According to binary-encounter-Bethe (BEB) theory on Hartree-Fock orbitals with an ωB97M-V threshold, gaseous Mg(EtCp)(OH) (name: (ethylcyclopentadienyl)(hydroxo)magnesium) (remark: not checked against measurements) has a total electron-impact ionization cross section at 10 eV of 0.530 Å², a total electron-impact ionization cross section at 12 eV of 1.36 Å², a total electron-impact ionization cross section at 15 eV of 3.11 Å², a total electron-impact ionization cross section at 20 eV of 7.20 Å², a total electron-impact ionization cross section at 30 eV of 13.4 Å² and a total electron-impact ionization cross section at 50 eV of 18.6 Å².
According to binary-encounter-Bethe (BEB) theory on G0W0 levels//ωB97X-D3(BJ), gaseous Me2S (name: dimethyl sulfide) (remark: not checked against measurements) has a total electron-impact ionization cross section at 10 eV of 0.275 Å², a total electron-impact ionization cross section at 12 eV of 0.785 Å², a total electron-impact ionization cross section at 15 eV of 1.86 Å², a total electron-impact ionization cross section at 20 eV of 4.29 Å², a total electron-impact ionization cross section at 30 eV of 7.67 Å² and a total electron-impact ionization cross section at 50 eV of 10.2 Å².
According to binary-encounter-Bethe (BEB) theory on G0W0 levels//ωB97X-D3(BJ), gaseous AlMeI2 (name: diiodo(methyl)aluminium) (remark: not checked against measurements) has a total electron-impact ionization cross section at 10 eV of 0.0486 Å², a total electron-impact ionization cross section at 12 eV of 1.67 Å², a total electron-impact ionization cross section at 15 eV of 4.78 Å², a total electron-impact ionization cross section at 20 eV of 9.26 Å², a total electron-impact ionization cross section at 30 eV of 14.4 Å² and a total electron-impact ionization cross section at 50 eV of 17.2 Å².
At the binary-encounter-Bethe (BEB) theory on G0W0 levels//ωB97X-D3(BJ) level, gaseous AlMe3(thf) (name: trimethyl(tetrahydrofuran)aluminium) (remark: not checked against measurements) shows a total electron-impact ionization cross section at 10 eV of 0.303 Å², a total electron-impact ionization cross section at 12 eV of 1.09 Å², a total electron-impact ionization cross section at 15 eV of 3.89 Å², a total electron-impact ionization cross section at 20 eV of 9.65 Å², a total electron-impact ionization cross section at 30 eV of 18.1 Å² and a total electron-impact ionization cross section at 50 eV of 24.7 Å².